Computed values

SnF2⁺ formation from gas-phase SnOF2 (e⁻ + SnOF2 → SnF2⁺ + O + 2e⁻) was studied in r2SCAN-D4//ωB97X-D3(BJ) (remark: not checked against measurements), where its thermochemical reaction threshold ΔE(0 K) equals 12.97 eV.
The band of the rock of SiH2 bonded to Si (mixed with the wag of SiH2 bonded to Si; one mode per cell) at the reacting site after the step Si2H6(g) → Si2H5* + H* (at the two atoms of one dimer (bare Si and bare Ge)) on pristine Si(001)(2×1) (2.4 nm² supercell) was studied in rev-vdW-DF2 (remark: not checked against measurements; the product may have lower forms), where its per-cell infrared absorption intensity for light polarized normal to the surface equals 12 km/mol.
Within HSE06 on r2SCAN geometries, an O atom (bonded to 1 In, 1 Ga and 1 Zn; 2.84 Å from the defect) at an O vacancy holding one H (charge +1; as H on metal; the missing O was bonded to 2 In, 1 Ga and 1 Zn; nearest metals Ga at 2.0 Å, In at 2.3 Å, In at 2.5 Å, Zn at 2.5 Å and In at 3.4 Å) in amorphous multicomponent oxide with In, Ga and Zn cations in a mole ratio of 5:1:3 (remark: such values missed their lab check; a learned potential made the glass) is found to have a ¹⁷O NMR quadrupolar coupling parameter C_Q of 5.09 MHz.
The etch step (*N)2(*NH)SiBr + HF(g) + H2O(g) → (*N)2SiBrF···*NH2 + H2O(g) (HF adding across the Si-N back bond (to *NH), with H2O as the proton's relay) on β-Si3N4(0001) surface with 6.0 NH2 groups and 6.0 NH groups per nm² (1.50 nm² supercell) was studied in HSE06-D3(BJ)//r2SCAN+rVV10 (remark: r2SCAN+rVV10 missed its lab check on barriers), where its energy barrier from the adsorbed reactants to the transition state equals 1.62 eV and its transition state energy ETS referenced to the free reactants equals 0.50 eV.
the gas-phase silylation Ru(acac)2(CO)2 + SiH4 → Ru(SiH3)(acac)(CO)2 + Hacac (Hacac: acetylacetone (enol), acac: acetylacetonate) was studied in PW6B95-D3(BJ)//ωB97X-D3(BJ) (remark: not checked against measurements; part of the path wasn't followed, so the barrier may be higher), where its Δ‡H at 298 K (singlet PES, referenced to separated reactants) equals 93.2 kJ mol⁻¹.
Within hybrid DFT (HSE06), an O atom (bonded to 2 Si at 1.60 to 1.61 Å with an angle of 141°; 6.3 Å into the amorphous SiO2 from the interface) in a stack of amorphous Al2O3 film on amorphous SiO2 (remark: one small model of the interface) is found to have an O IAO charge (ground state) of -0.92 e.
the gas-phase dissociative electron attachment e⁻ + SiI(NMe2)2 → SiI(NMe2)⁻ + NMe2 was studied in ωB97M-V//ωB97X-D3(BJ) (remark: not checked against measurements), where its thermochemical reaction threshold ΔE(0 K) equals 1.29 eV.
The reaction RuCpEt(CO)2 → C9H9O2Ru* + H* (by C-H scission; RuCpEt(CO)2 = dicarbonyl(cyclopentadienyl)(ethyl)ruthenium) on bare C54 TiSi2(001) surface (1.57 nm² supercell, gas pressure 10 Pa) was studied in transition-state theory on r2SCAN+rVV10 (remark: this method missed its lab check on sticking probabilities; the slab has a lower form; with estimated vibrations), where its log10 of the reactive sticking coefficient at 250 °C equals 0.0.
Br on O's site in α-Al2O3 (R-3c) (charge +1, atom: Al with 5 O at 1.75 to 2.10 Å and 1 Br at 2.31 Å, 2.3 Å from the defect) was studied in PBEsol ΔSCF on r2SCAN geometries (remark: such values missed their lab check, which had only other elements), where its Al 2p core-level shift relative to the perfect crystal equals 0.57 eV.
The complex formed by zinc-site lithium and oxygen-site nitrogen (Li_Zn–N_O) in InGaZnO4 (P2/m) (Ga and Zn ordered in rows, charge +1, spin 1/2, on the O site with 2 Ga and 2 Zn at a mean 2.03 Å, about C1 symmetry, nucleus: In with 6 O at 2.09 to 2.28 Å, 3.02 Å from the atom with the most spin) was studied in DD-PBE0 on HSE06 geometries (remark: this charge is never the stable one; the isotropic part lacks core polarization), where its isotropic hyperfine coupling constant a_iso for ¹¹⁵In equals -32.2 MHz and its ¹¹⁵In anisotropic HF coupling A_aniso (A∥ = A_iso + 2A_aniso) equals 0.84 MHz.
Within PBE0-D3(BJ)/SMD//B3LYP-D4, the aqueous cleavage of the Si-Si bond of SiH(OSiH3)2-SiH3 (a cluster model of silicon's native oxide) by HF (3 further explicit waters, etchant at 1 mol/L, associative path) (remark: this method missed its lab check; the change with temperature is unreliable) is found to have a lg(k/s⁻¹) per bond from Eyring theory at 80 °C and c(etchant) = 1 mol/L of -2.2.
Within ωB97M-V/SMD//B3LYP-D4, the reaction of aqueous HF2⁻ with Si(SiH3)3-Br (a cluster model of Si after halogen etching) that breaks the Si-Br bond (associative pathway, 3 additional explicit waters, etchant concentration 1 mol/L) (remark: this method missed its lab check) is found to have a ΔG of the adduct intermediate with respect to the separate reactants at 25 °C of -24.0 kJ mol⁻¹ and a ΔG of the product complex vs. separated reactants (25 °C) of -36.7 kJ mol⁻¹.
H + ZnCl2 → HCl + ZnCl (abstraction, gas phase) was studied in ωB97X-D3(BJ), where its q_Zn (Hirshfeld, product 1) equals 0.33 e, its r(H–Cl) for the bond formed in the second product equals 1.28 Å and its Mayer bond order between the newly bonded H and Cl atoms in the second product equals 0.99.
The etch step (*O)2SiF2 + HF(g) + H2O(g) → (*O)SiF3 + *OH + H2O(g) (HF breaking the Si-O back bond, with H2O as the proton's relay; once the site has reacted with 1 HF) on α-cristobalite SiO2(101) with 4.9 single silanols per nm² (1.63 nm² cell) was studied in transition-state theory on ωB97M-V//r2SCAN+rVV10 (remark: r2SCAN+rVV10 missed its lab check on barriers; the products lie above the transition state; the saddle may be that of another motion), where its log10 of the rate coefficient in s⁻¹ for crossing the activation barrier from the adsorbed state, 25 °C equals -0.5, its log10 of the rate coefficient in s⁻¹ for crossing the activation barrier from the adsorbed state, 250 °C equals 5.2 and its log10 of the rate coefficient in s⁻¹ for crossing the activation barrier from the adsorbed state, 600 °C equals 8.2.
Within LAK on r2SCAN geometries, InAs (F-43m) with Mg on 3.7% of the In sites (6.6×10²⁰ cm⁻³) (periodic array of neutral dopants, at the undoped r2SCAN+rVV10 lattice, no spin-orbit coupling) (remark: not checked against measurements) is found to have an Ω_cell × rms hole–dopant matrix element Mkk′ for k and k′ 0.60 Å⁻¹ apart at 0.28 eV from the band edge of 6 eV Å³.
the gas-phase dissociation Fe(C4H6) → Fe + 1,3-C4H6 (ligand: butadiene) was studied in B2GP-PLYP-D3(BJ)//ωB97X-D3(BJ) (remark: not checked against measurements), where its bond cleavage energy at 0 K equals 0.63 eV.
Al(Me-amd)I2 adsorbed on Al/Sc-terminated Al3Sc(111) (Me-amd: N,N'-dimethylacetamidinate) was studied in optB88-vdW//rev-vdW-DF2 (remark: the same calculation in rev-vdW-DF2 missed its lab check on binding energies; an adsorbate has partly split; some starts fell apart, so it may be short-lived), where its Gibbs free energy change on adsorption (harmonic) at 200 °C and 10 Pa equals -0.58 eV, its Gibbs free energy change on adsorption (harmonic) at 300 °C and 10 Pa equals -0.27 eV and its Gibbs free energy change on adsorption (harmonic) at 400 °C and 10 Pa equals 0.05 eV.
Within hybrid DFT (HSE06), arsenic-site carbon (C_As) in cubic BAs (F-43m) (chemical potentials referenced to the elemental phases) (remark: not checked against measurements) is found to have a ΔHf (EF = E_VBM + Eg/2) of 1.77 eV, a stable charge state q at midgap EF of -1 e and a defect formation energy ΔHD,q (q = -1, EF = EV) of 2.69 eV.
An In atom (bonded to 5 O; to 6 O without the defect; 2.43 Å from the defect) at an O vacancy holding one H (charge +1; as H on metal; the missing O was bonded to 3 In and 1 Zn; nearest metals In at 2.0 Å, In at 2.2 Å, Zn at 2.3 Å, In at 2.4 Å and Zn at 3.2 Å) in amorphous multicomponent oxide with In, Ga and Zn cations in a mole ratio of 4:1:1 was studied in DFT (r2SCAN) (remark: such values missed their lab check, which had only other elements; a learned potential made the glass; the sign means little, as η is near 1), where its indium-115 quadrupolar coupling C_Q equals -87 MHz and its asymmetry ηQ of the quadrupole coupling tensor equals 0.92.
Within CCSD(T)//ωB97X-D3(BJ), the gas-phase ion-pair dissociation e⁻ + ZnH(SiH3) → Zn(SiH3)⁺ + H⁻ + e⁻ (remark: not checked against measurements) is found to have a thermochemical reaction threshold ΔE(0 K) of 9.37 eV.
Within PBE0-D3(BJ)//ωB97X-D3(BJ), the gas-phase dissociative electron attachment e⁻ + 2-C5F8 → CF3CFCCCF3⁻ + F (parent molecule: octafluoro-2-pentyne) (remark: not checked against measurements) is found to have a thermochemical reaction threshold ΔE(0 K) of 1.46 eV.
Within r2SCAN+rVV10, atomic N adsorbed on bare In0.5Ga0.5As(110) (coverage 0.69 per nm²) (remark: the alloy is an ordered stand-in; a bond of the surface opens) is found to have a surface deformation energy of 1.89 eV, an interaction energy between the distorted adsorbate and distorted surface of -4.98 eV, a nonlocal correlation contribution to the adsorption energy (dispersion) of -0.07 eV, a change in zero-point energy upon adsorption of 0.09 eV and a highest harmonic wavenumber of the adsorbate of 724 cm-1.
gaseous SnH2(OMe) (name: dihydrido(methoxo)tin) was studied in ωB97M-V without VV10//ωB97X-D3(BJ) (remark: not checked against measurements), where its isotropic static electronic polarizability equals 9.31 Å^3.
Within optB88-vdW//rev-vdW-DF2, the reaction Ru(MeCp)2(g) + 24 H2O(g) → Ru(s) + 12 CO2(g) + 31 H2(g) (remark: this method missed its lab check, putting depositions too far uphill) is found to have a ΔEel for the reaction of 9.58 eV, a ΔrG at 200 °C, pi = 1 bar for every gas of -4.92 eV, a ΔrG at 300 °C, pi = 1 bar for every gas of -6.82 eV and a ΔrG at 400 °C, pi = 1 bar for every gas of -8.79 eV.
Within PBEsol ΔSCF on r2SCAN+rVV10 geometries, a surface O atom (bonded to 3 Zr; 1.7 Å below the surface's top heavy atom; one of 6 alike) of hydroxylated (-111) facet of m-ZrO2 bearing 2.3 terminal and 2.3 bridging OH groups plus 2.3 adsorbed H2O per nm² (remark: its lab check passed, but had no case like this) is found to have a binding energy Eb of the oxygen 1s level with respect to the vacuum level on a scale anchored to one measured peak of 534.41 eV and a XPS chemical shift of O 1s from the substrate component of -0.24 eV.
A ruthenium interstitial defect (Ru_i) in C (Fd-3m) was studied in r2SCAN with HSE06 band edges (remark: a lower state may be missing; not converged with the cell's size), where its zero-phonon line for electron capture in charge state +1 equals 2.84 eV, its Franck-Condon shift dFC for capture of an electron by a center of charge +1 equals 0.12 eV, its mean phonon energy of the q → q − 1 electron-capture transition with q = +1 equals 101 meV, its lower-bound estimate of the Huang–Rhys parameter S for electron trapping in charge state +1 equals 1.1, its classical barrier for electron capture by multiphonon emission at a center of charge +1 equals 16.12 eV and its emission FWHM at room temperature for electron capture in charge state +1 equals 0.26 eV.
Within RPBE, interstitial O at the coincidence interface of Si-terminated NiSi2(111) with Ti-terminated TiN(111) (area per solute 0.88 nm², supercell with 7:12 surface cells, rotation angle 10.9°, in-plane strains in TiN of -2.8% and -2.8%) (remark: the same calculation in r2SCAN missed its lab check; an idealized interface, with no sites tried inside the TiN; the conductor would break within itself first) is found to have an effect of solute on work of separation, per solute atom, Rice-Wang (positive = cohesion-enhancing, negative = embrittling), NiSi2-side fracture surface carrying the solute of 0.22 eV.
Within DD-RSH-CAM, a manganese interstitial defect (Mn_i) in diamond-cubic Ge is found to have a shortest Mn–Ge bond length, q = +2 of 2.57 Å and a shortest Mn–Ge bond length, q = +1 of 2.56 Å.
Within DFT (PBEsol), Al at the Σ5 symmetric tilt grain boundary on the (310) plane with [001] tilt axis in fcc Cu (area per solute atom of 0.81 nm²) (remark: only its sign in r2SCAN was checked against measurements) is found to have a ΔW_sep per solute atom (Rice-Wang), as-cleaved solute site, negative for embrittlement of 0.18 eV.
the reaction H2O* → OH* + H* on Si-terminated tetragonal MoSi2(112) precovered with 14.5 O per nm² (1.24 nm² cell) was studied in harmonic transition-state theory on r2SCAN+rVV10//rev-vdW-DF2 (remark: the same calculation in rev-vdW-DF2 missed its lab check on clean surfaces' barriers; the surface itself rearranges; the layer rearranges into a lower form than its reference; the layer has a lower arrangement that the search missed; the barrier may be too high, as the path starts above the reactants' lowest state; the layer rearranges into a higher form than its reference, and a lower one may exist; may include a further rebuilding of the surface), where its log₁₀(k_−1/s⁻¹), reverse step, per site with θ = 1 for each reacting adsorbate, T = 300 °C equals -1.3.
Within HSE06+rVV10 on r2SCAN+rVV10 geometries, one zinc atom on free-standing graphene with a single carbon vacancy whose 3 rim atoms are replaced by nitrogen (remark: the same calculation in r2SCAN+rVV10 missed its lab check) is found to have a binding energy at the most stable site, relative to the free atom (positive = bound) of 2.04 eV, a transition-state energy for penetration relative to the free atom of -0.93 eV, a ΔE_min (ref. adatom on pristine sheet) of -1.89 eV and an energy at the top of the pass-through path measured from the adatom state on the pristine monolayer of -0.78 eV.
Within r2SCAN+rVV10, a top La atom (originally bonded to 9 F) carrying 2 Cl (the surface has 2 F fewer) on LaF3(0001) facet (surface unit cell of 1.33 nm²) is found to have an atoms-in-molecules (AIM) Bader charge of La of 2.35 e, a total Bader charge on the ligands of -1.48 e, an outward shift of the La atom of 0.02 Å, a length of the shortest bond between La and a surface atom of 2.41 Å and a number of surface bonds retained by the La atom of 7.